Simulation summary

Crystal & Symmetry & Method & Remark & Mixing enthalpy with respect to P$\bar{1}$ HfS$_{2}$Br$_{2}$ and P$\bar{1}$ HfS$_{2}$Cl$_{2}$ [meV per atom] \\
\hline
Hf2S4Br3Cl & P1 & HISS & doubtful: it includes the strain energy of another functional's geometry & 1.716 \\